Calculated properties

HSE06 on r2SCAN geometries gives a Zn atom (bonded to 5 O; to 6 O without the defect; 2.43 Å from the defect) at an O vacancy (charge +2; the missing O was bonded to 2 In, 1 Ga and 1 Zn; nearest metals In at 2.3 Å, Zn at 2.4 Å, In at 2.5 Å, Ga at 2.8 Å and Zn at 3.3 Å) in a-InGaZnO4 (remark: such values missed their lab check; a learned potential made the glass) an electric quadrupole interaction constant C_Q(⁶⁷Zn) of 16.6 MHz.